Computed values

Q: What does r²SCAN+U give for Ni₉O₁₀ (space group P-1, #2)?
A: The largest atom-resolved magnetic moment is 1.67 Bohr magnetons, the net magnetization is 0.00 T and the energy of the lowest non-ferromagnetic order relative to the ferromagnetic state is -67 meV per magnetic atom.

Task: estimate the r²SCAN+D4 result for Li₆AsI₃ (space group P6₃mc, #186).
Answer: net spin moment 0.00 μ_B/atom

Task: estimate the r2SCAN result for indium(I) tetrafluoroborate (InBF₄) (space group I-42m, #121).
Answer: volumetric mass density 3.20 g/cm^3, energy relative to the most stable decomposition products 20 meV per atom and crystal binding energy relative to isolated atoms 4.72 eV per atom

Q: What does r2SCAN give for yttrium(III) fluoride (YF₃) (space group Pmmn, #59)?
A: The ΔEf is -4.32 eV per atom.
Experimentally, YF3 (Pnma) has a formation enthalpy of -4.4535 eV/atom (298 K).